Compound	Theory	Remark	Result
cubic AlAs(110) deposited on tetragonal CdGeAs₂(100)	r2SCAN+rVV10	-	interfacial work of separation 0.84 J m-2; closest atomic contact across the interface 2.38 angstrom; interfacial dipole 0.70 eV
β-Ga₂O₃/β-Al₀.₅In₀.₂₅Ga₁.₂₅O₃, (001) orientation, at the in-plane lattice constant of β-Al₀.₂₅Ga₁.₇₅O₃	a dielectric-dependent hybrid + spin-orbit coupling	this method failed a lab check: barrier for holes	valence band offset of β-Ga₂O₃ with respect to β-Al₀.₅In₀.₂₅Ga₁.₂₅O₃ -0.067 eV
P63/mmc Zr(0001) on Aem2 Bi2TeO5(100)	r2SCAN+rVV10 with HSE06 band edges	this method failed a lab check: a barrier's change between two metals on one substrate	electron Schottky barrier 0.98 eV; hole Schottky barrier 2.10 eV
BaF₂(110)/Au(111) interface	r2SCAN+rVV10	-	interface spacing 2.98 angstrom